BiLiO<sub>2</sub> (#15) was studied in MS-B86bl, where its calculated smallest valence-to-conduction band gap at the same k-point equals 1.810 eV.